- SrGaAlS$_4$ (P4/nbm): DFT (PBEsol) Debye temperature (elastic) 315.5 K
- Ba$_2$Au (P$\bar{3}$m1): HSE06 hybrid DFT Debye temperature (elastic) 93.66 K
- Al4N2PSb (Pm): DFT (PBEsol) Debye temperature (elastic) 467.8 K
- KICl$_2$ (R$\bar{3}$m): DFT (PBEsol) Debye temperature (elastic) 112.2 K
- SrHfPt$_2$ (P4/mmm): HSE06 hybrid DFT Debye temperature (elastic) 215.5 K
- RbB$_3$S$_5$ (P1): DFT (PBEsol) Debye temperature (elastic) 253.8 K
- Li2MgZnSb2 (P-4m2): BLYP Debye temperature (elastic) 287.6 K
- HfTi2PtAu2Al3 (Amm2): DFT (PBEsol) Debye temperature (elastic) 325.9 K
- CsY$_2$TlSe$_4$ (P$\bar{6}$m2): DFT (PBEsol) Debye temperature (elastic) 214.0 K
- HfCu (P4/nmm): HISS Debye temperature (elastic) 300.4 K
- CaLa$_2$Ir (R$\bar{3}$m): HSE06 hybrid DFT Debye temperature (elastic) 141.5 K
- Cd$_5$ZnS$_4$Se$_2$ (P3m1): DFT (PBEsol) Debye temperature (elastic) 211.7 K
- KCuS (Pnma): DFT (PBEsol) Debye temperature (elastic) 155.6 K
- SrMgSe$_2$ (R$\bar{3}$m): DFT (PBEsol) Debye temperature (elastic) 294.1 K
- Al$_4$SnO$_8$ (C2/m): SevenNet-l3i5 (machine-learned potential) Debye temperature (elastic) 663.4 K
- Sc$_2$Ru$_3$Al (Cmmm): HSE06 hybrid DFT Debye temperature (elastic) 424.2 K
- MgCd$_4$Se$_5$ (I$\bar{4}$m2): r2SCAN meta-GGA Debye temperature (elastic) 193.7 K
- In$_4$GaSb$_5$ (R3m): DFT (PBEsol) Debye temperature (elastic) 201.7 K
- BaPb$_2$SrO$_4$ (P4/mmm): SevenNet-l3i5 (machine-learned potential) Debye temperature (elastic) 274.7 K
- Ga$_2$Te$_3$ (Cc): r2SCAN meta-GGA Debye temperature (elastic) 190.8 K [expt.: Ga2Te3 (zinc-blende, F-43m): Debye temperature = 245 K (polycrystal, from elastic constants, sound velocities)]
- AgCuZn2 (I4/mmm): DFT (PBEsol) Debye temperature (elastic) 257.9 K
- PbSn2HgTe4 (P2/m): DFT (PBEsol) Debye temperature (elastic) 145.4 K
- WMo$_2$Al (Ama2): DFT (PBEsol) Debye temperature (elastic) 470.7 K
- Hg$_2$MgTe$_3$ (Imm2): DFT (PBEsol) Debye temperature (elastic) 145.0 K